crystal & system & method & remark & result \\
\hline
H-terminated Si(001)-(2×1) under +3.0% in-plane strain & reaction H* + H* → H2(g) (recombinative desorption) at the two atoms of one dimer (Si-H and Si-H), 2.51 nm² cell & transition-state theory on RPBE//r2SCAN+rVV10 & r2SCAN+rVV10 missed its lab check on barriers & log k (base 10, s⁻¹), 400 °C -4.9; log k (base 10, s⁻¹), 600 °C -0.7; log k (base 10, s⁻¹), 800 °C 1.9; log k (base 10, s⁻¹), 1000 °C 3.8 \\
bare silicon (001) wafer surface, 2×1 reconstructed & reaction PH3(g) → PH2* + H* (dissociative adsorption) at the two atoms of one dimer (bare Ge and bare Ge), 2.36 nm² cell & transition-state theory on RPBE//r2SCAN+rVV10 & r2SCAN+rVV10 missed its lab check on barriers; the adsorbed state is at another site & log10 of the rate coefficient in s⁻¹ for crossing the barrier out of the adsorbed state at 400 °C 4.8; log10 of the rate coefficient in s⁻¹ for crossing the barrier out of the adsorbed state at 600 °C 6.6; log10 of the rate coefficient in s⁻¹ for crossing the barrier out of the adsorbed state at 800 °C 7.7; log10 of the rate coefficient in s⁻¹ for crossing the barrier out of the adsorbed state at 1000 °C 8.5 \\